Computed values

## Sn2CrMoS8 (P3m1)
hybrid DFT (HSE06) results
remark: not the ground state; doubtful: it includes the strain energy of another functional's geometry
heat of formation: -0.3 eV atom⁻¹

## orthorhombic CoNi4 (Immm)
HISS results
remark: doubtful: the cell isn't fully relaxed
V/N: 12 Å3/atom